DFT results

r2SCAN meta-GGA run on Mo1 Si2 [#139], Os_i migration finished: m_Os at the TS = 0 μ_B, relaxation volume ΔV_rel at the transition state = 27.1 Å^3, minimum Os-Si distance at the transition state = 2.19 Å, minimum Os-Mo distance at the transition state = 2.45 Å